First-principles data

PBE0-D3(BJ)//ωB97X-D3(BJ) run on the gas-phase abstraction Ga(C2H5)3 + OH → Ga(C2H4)(C2H5)2 + H2O (remark: the same calculation in ωB97M-V missed its lab check on activation energies; the saddle lies below the separated products) finished: enthalpy barrier at 298 K with respect to the free reactants on the doublet potential energy surface = -129.0 kJ mol⁻¹
rev-vdW-DF2 run on I-substituted C54-TiSi₂(131) (one Ti site, 2.8 Å below the Si/Ti-terminated surface), I relaxes to an off-site position, axes chosen so that a < b < c (remark: this method missed its lab check on pure metals; a host atom moved far off its site; metastable, as a structure with a displaced host atom lies over 1 eV lower) finished: substitution energy of I for Ti (I referenced to gas-phase HI minus ½ H₂, Ti to solid Ti) = 5.52 eV
HSE06-D3(BJ)//r2SCAN+rVV10 run on amorphous Al2O3 with 7.2 OH per nm², reaction C4H10O3P* + H* → BuPO3H2 at a full inhibitor layer of butylphosphonic acid (bound by BuPO3H2 + OH* → PC4H10O3* + H2O; 5.4 per nm²), 1.11 nm² cell (remark: r2SCAN+rVV10 missed its lab check on layers' densities and losses; a higher saddle may lie on the way; one patch of a glass that a learned potential made; the slab has a lower form) finished: activation energy (E_act) = 1.37 eV
r2SCAN+rVV10 run on t-phase Hf₀.₅Zr₀.₅O₂ (P42/nmc) with 6.25% Ga (cation-site basis) and 1.56% compensating O vacancies (O-site basis), -2% biaxial strain relative to the polar phase's (111) plane, lowest-energy orientation for this phase, one Hf₁₅Zr₁₅Ga₂O₆₃ SQS cell (remark: this method missed its lab check; the monoclinic phase is strongly distorted; the tetragonal cell is distorted, and is tetragonal only on average) finished: energy relative to the monoclinic film = -23.3 meV per formula unit
BEEF-vdW on rescaled rev-vdW-DF2 geometries run on (100) face of tungsten with one silver atom incorporated substitutionally in its first atomic layer (remark: the same calculation in rev-vdW-DF2 missed its lab check on pure metals) finished: ΔE_sub (Ag from Ag(s), W to W(s)) = -0.48 eV, energy change on moving the impurity to this site from an equivalent site 4.6 Å below the surface = -3.25 eV
r2SCAN ΔSCF on r2SCAN+rVV10 geometries run on bare NiSi(010), in the setting Pnma, whose b is the shortest axis, Br atom (in Br3Si; bonded to Si, and to Ni of the surface) of reacted SiBr4 (split into Br3Si (on Ni and Si) and Br (on Si)), coverage 0.89 per nm² (remark: its lab check passed, but had no case like this; the thin slab distorts; the surface is metastable, as it has a lower form; other products may be lower) finished: BE(Br 3d5/2) relative to the Fermi edge with single-line experimental calibration = 69.71 eV
harmonic transition-state theory on rev-vdW-DF2 run on AlH₂(N(CH₃)₃)* decomposition to AlH₂* and N(CH₃)₃* on the aluminum-terminated (110) surface of Al₃Ti (remark: this method missed its lab check on barriers) finished: log10(k1/s⁻¹), forward step, T = 200 °C = 7.3, log10(k1/s⁻¹), forward step, T = 300 °C = 8.4, log10(k1/s⁻¹), forward step, T = 400 °C = 9.1, 300 °C reverse rate constant per site at unit coverages, log10(k/s⁻¹) = 8.5
HSE06 on r2SCAN geometries run on amorphous 1:4:1 indium-gallium-zinc oxide, In atom (bonded to 5 O; 3.18 Å from the defect) at interstitial H (charge -1; as H on metal; nearest metals Ga at 1.6 Å, Ga at 2.9 Å, Ga at 3.1 Å, In at 3.2 Å and In at 3.2 Å) (remark: such values missed their lab check, which had only other elements; a learned potential made the glass; usually not the lowest form at this charge; includes a lasting rearrangement of the glass) finished: ¹¹⁵In NMR quadrupolar coupling parameter C_Q = -156 MHz